Simulation summary

RPBE gives H diffusion along the Σ11 symmetric tilt grain boundary of fcc Ir with boundary plane (113) and tilt axis [1$\bar{1}$0] (remark: the same calculation in r2SCAN missed its lab check) a segregation energy relative to the most stable site in bulk Ir (negative = favourable) of -0.39 eV.